Calculated properties

formula, functional, remark, result
"tetragonal magnesium silicon arsenide (101)/tetragonal zinc tin phosphide (101) junction, coincidence cell 2", r2SCAN+rVV10 with dielectric-dependent hybrid r2SCAN band edges, not checked against measurements, valence offset (film less substrate) -0.22 eV; conduction offset (film less substrate) -0.03 eV
Sn(100) on PdSi(011) (MnP structure), r2SCAN+rVV10, -, work of separation 1.52 J/m²; contact angle 0 degrees; spacing 2.20 Å
orthorhombic molybdenum trioxide (100)/tetragonal Cu₂ZnSiTe₄ (001) junction, r2SCAN+rVV10 with HSE06 band edges, -, valence offset (film less substrate) -2.32 eV; conduction offset (film less substrate) 0.01 eV
tetragonal zinc germanium phosphide (110)/tetragonal silver aluminum sulfide (110) stack, r2SCAN+rVV10, -, work of separation 0.86 J/m²; shortest distance across 2.16 Å; interface dipole -0.19 eV
cubic tantalum carbide (100)/rhombohedral RbDyS₂ (11-20) stack, r2SCAN+rVV10, this method failed a lab check: work of separation, work of separation 0.72 J/m²
silver (001) coating on Ru-terminated ruthenium monosilicide (111), r2SCAN+rVV10, -, work of separation 2.45 J/m²; work of adhesion (at most twice the metal's surface energy) 2.45 J/m²; contact angle 27 degrees; spacing 1.91 Å
monoclinic Ni₃Sn₄ (001)/cubic barium oxide (100) stack, r2SCAN+rVV10, -, shortest distance across 2.14 Å; interface dipole 2.79 eV
hexagonal gallium nitride (10-10)/hexagonal potassium bismuthide (0001) junction, r2SCAN+rVV10 with HSE06 band edges, -, valence offset (film less substrate) -1.16 eV; conduction offset (film less substrate) 1.87 eV
Tm on ZnO(10-10), r2SCAN meta-GGA, -, interface energy -8.47 J/m²
LaₓBi₁₋ₓAlO₃ (x = 0.5)–LaAlₓSc₁₋ₓO₃ (x = 0.75) heterointerface (substrate: NdGaO₃(001)), a dielectric-dependent hybrid with spin–orbit coupling, -, hole barrier from the first layer into the second 0.248 eV; theoretical first layer's gap 4.522 eV; theoretical second layer's gap 5.977 eV
cubic aluminum arsenide (110)/cubic lutetium titanate (110) stack, r2SCAN+rVV10, -, work of separation 0.72 J/m²; shortest distance across 1.74 Å; interface dipole 0.14 eV
titanium disilicide (111) [Fddd]/cubic nickel oxide (100) stack, r2SCAN+rVV10, -, shortest distance across 1.77 Å; interface dipole 0.78 eV
cubic yttrium dihydride (110)/tetragonal hafnium silicate (101) stack, r2SCAN+rVV10, this method failed a lab check: work of separation, work of separation 2.21 J/m²
tungsten (110) coating on disilicon dinitride oxide (110), r2SCAN+rVV10, this method failed its lab check, work of separation 2.39 J/m²; work of adhesion (at most twice the metal's surface energy) 2.39 J/m²; contact angle 113 degrees
Pm-3m Ti3AlC(100) on P21/m HfTe3(001), r2SCAN+rVV10, -, work of separation 1.54 J/m²; shortest distance across 2.74 Å; contact potential -0.45 eV
sodium (110) coating on C54-type titanium disilicide (010), r2SCAN+rVV10, -, work of separation 1.19 J/m²; work of adhesion (at most twice the metal's surface energy) 0.53 J/m²; contact angle 0 degrees; spacing 1.98 Å